1. Ni2CuIn2, film with its surfaces parallel to the (11-20) planes, ≈8-Å-thick layer with the outermost In substituted by Ag, indices in the ordered crystal's lattice basis: HISS calculated E_gap 0.0 eV